At the r²SCAN+rVV10 with PBEsol's Born charges and ε∞ level, (Mg, Sb) co-doped anatase TiO2 (1 Mg_Ti + 2 Sb_Ti in 8 f.u.) (lowest arrangement found, stress-free, space group P2, the ideal anatase cell's axes a ≤ b, single domain at 0 K and fixed strain) (remark: this method missed its lab check) shows a mean static permittivity of 25.2, a static permittivity along a of 29.6, a static permittivity along b of 29.6 and a static permittivity along c of 16.4.